DFT results

Formula; Space group; Case; Functional; Remark; Result
NiCu6Al; P4/mmm; -; r2SCAN; -; "unit-cell parameter a 3.616 Å; c lattice constant 7.075 Å"
ZrSnS3Se; Pmn21; sheet, 5 layers; LDA; doubtful; EA 6.39 eV
Fe2Pt2Ni3; C2/m, monoclinic; (100) surface plane, 8.1 Å thin film; BEEF-vdW; -; magnetic moment 1.24 μB/atom
ZrSSe; Pmn2_1, orthorhombic; isolated sheet, number of layers: 1; HSE06+D3; -; calculated E_g (direct) 1.597 eV